| Formula | Space group | Theory | DOS near E_F (about ±0.2 eV) [states/eV per atom] |
|---|---|---|---|
| CdWN2 | P6_3/mmc | DFT (LDA) | 0.129 |